DFT results

At the r2SCAN+rVV10 level, La2LuSe3 in P-3m1 shows an interband contribution to ε$_2$ at 0.5 eV of 32, an interband contribution to ε$_2$ at 0.75 eV of 9.3, an interband contribution to ε$_2$ at 1 eV of 4.2, an interband contribution to ε$_2$ at 1.25 eV of 2.6, an interband contribution to ε$_2$ at 1.5 eV of 2.6 and an interband contribution to ε$_2$ at 2 eV of 2.6.
According to r²SCAN, BHf$_2$Se in #166 has an interband contribution to ε$_2$ at 0.5 eV of 0.00, an interband contribution to ε$_2$ at 0.75 eV of 0.30, an interband contribution to ε$_2$ at 1 eV of 4.8, an interband contribution to ε$_2$ at 1.25 eV of 5.8, an interband contribution to ε$_2$ at 1.5 eV of 6.5 and an interband contribution to ε$_2$ at 2 eV of 9.9.
At the r²SCAN level, TaV$_5$W$_6$ in #71 shows an interband contribution to ε$_2$ at 3 eV of 20 and an interband contribution to ε$_2$ at 5 eV of 23.
At the r²SCAN level, Sc2RuPt in P4/mmm shows an interband contribution to ε$_2$ at 3 eV of 13 and an interband contribution to ε$_2$ at 5 eV of 12.
At the r²SCAN level, HfPd5Au6 in Immm shows an interband contribution to ε$_2$ at 0.5 eV of 86, an interband contribution to ε$_2$ at 0.75 eV of 42, an interband contribution to ε$_2$ at 1 eV of 33, an interband contribution to ε$_2$ at 1.25 eV of 28, an interband contribution to ε$_2$ at 1.5 eV of 27 and an interband contribution to ε$_2$ at 2 eV of 20.
According to r²SCAN, AlCo$_6$Ge in #123 has an interband contribution to ε$_2$ at 3 eV of 12 and an interband contribution to ε$_2$ at 5 eV of 6.9.
According to r²SCAN, Al$_8$NbY$_3$ in #160 has an interband contribution to ε$_2$ at 3 eV of 19 and an interband contribution to ε$_2$ at 5 eV of 10.
At the r²SCAN level, GaNi$_2$Sc$_4$Zn in #166 shows an interband contribution to ε$_2$ at 3 eV of 12 and an interband contribution to ε$_2$ at 5 eV of 7.9.
At the r2SCAN+rVV10 level, Bi$_2$RhSr in #63 shows an interband contribution to ε$_2$ at 3 eV of 7.5 and an interband contribution to ε$_2$ at 5 eV of 7.8.
According to r2SCAN+rVV10, PtTe$_5$Y$_6$ in #12 has an interband contribution to ε$_2$ at 0.5 eV of 24, an interband contribution to ε$_2$ at 0.75 eV of 18, an interband contribution to ε$_2$ at 1 eV of 16, an interband contribution to ε$_2$ at 1.25 eV of 13, an interband contribution to ε$_2$ at 1.5 eV of 11 and an interband contribution to ε$_2$ at 2 eV of 6.1.
At the r²SCAN level, GeMnMoRh in #216 shows an interband contribution to ε$_2$ at 3 eV of 30 and an interband contribution to ε$_2$ at 5 eV of 11.
At the r²SCAN level, Ir$_3$Mg$_2$Si in #166 shows an interband contribution to ε$_2$ at 0.5 eV of 83, an interband contribution to ε$_2$ at 0.75 eV of 51, an interband contribution to ε$_2$ at 1 eV of 37, an interband contribution to ε$_2$ at 1.25 eV of 31, an interband contribution to ε$_2$ at 1.5 eV of 27 and an interband contribution to ε$_2$ at 2 eV of 23.
According to r²SCAN, Au$_5$Pd$_6$Zr in #65 has an interband contribution to ε$_2$ at 3 eV of 14 and an interband contribution to ε$_2$ at 5 eV of 5.6.
According to r²SCAN, ordered Ba$_{0.75}$Ca$_{0.25}$Ag in #123 has an interband contribution to ε$_2$ at 0.5 eV of 34, an interband contribution to ε$_2$ at 0.75 eV of 13, an interband contribution to ε$_2$ at 1 eV of 5.5, an interband contribution to ε$_2$ at 1.25 eV of 4.5, an interband contribution to ε$_2$ at 1.5 eV of 5.7 and an interband contribution to ε$_2$ at 2 eV of 8.3.
According to r²SCAN, InNb$_{10}$Sn$_3$Ta$_2$ in #47 has an interband contribution to ε$_2$ at 0.5 eV of 87, an interband contribution to ε$_2$ at 0.75 eV of 51, an interband contribution to ε$_2$ at 1 eV of 32, an interband contribution to ε$_2$ at 1.25 eV of 32, an interband contribution to ε$_2$ at 1.5 eV of 30 and an interband contribution to ε$_2$ at 2 eV of 25.
At the r²SCAN level, AgCa$_2$Cu$_3$Ge$_4$ in #115 shows an interband contribution to ε$_2$ at 3 eV of 8.1 and an interband contribution to ε$_2$ at 5 eV of 7.5.
According to r²SCAN, SrCu2GaSi in Imm2 has an interband contribution to ε$_2$ at 0.5 eV of 20, an interband contribution to ε$_2$ at 0.75 eV of 24, an interband contribution to ε$_2$ at 1 eV of 16, an interband contribution to ε$_2$ at 1.25 eV of 18, an interband contribution to ε$_2$ at 1.5 eV of 19 and an interband contribution to ε$_2$ at 2 eV of 17.
According to r²SCAN, BaPdZn3 in Cmcm has an interband contribution to ε$_2$ at 0.5 eV of 65, an interband contribution to ε$_2$ at 0.75 eV of 54, an interband contribution to ε$_2$ at 1 eV of 38, an interband contribution to ε$_2$ at 1.25 eV of 30, an interband contribution to ε$_2$ at 1.5 eV of 25 and an interband contribution to ε$_2$ at 2 eV of 17.
At the r²SCAN level, Au$_2$La$_3$Zn$_4$ in #12 shows an interband contribution to ε$_2$ at 3 eV of 6.4 and an interband contribution to ε$_2$ at 5 eV of 7.5.
At the r²SCAN level, B$_4$Os$_4$Sm in #86 shows an interband contribution to ε$_2$ at 3 eV of 19 and an interband contribution to ε$_2$ at 5 eV of 12.
At the r²SCAN level, Co$_2$PdTi in #123 shows an interband contribution to ε$_2$ at 3 eV of 20 and an interband contribution to ε$_2$ at 5 eV of 6.4.
At the r2SCAN+rVV10 level, CsI$_4$Sn in #63 shows an interband contribution to ε$_2$ at 3 eV of 2.5 and an interband contribution to ε$_2$ at 5 eV of 3.1.
At the r²SCAN level, BaNaP$_4$Rh$_4$ in #65 shows an interband contribution to ε$_2$ at 3 eV of 10 and an interband contribution to ε$_2$ at 5 eV of 5.2.
At the r²SCAN level, L21 Co$_2$CrSi shows an interband contribution to ε$_2$ at 3 eV of 28 and an interband contribution to ε$_2$ at 5 eV of 9.2.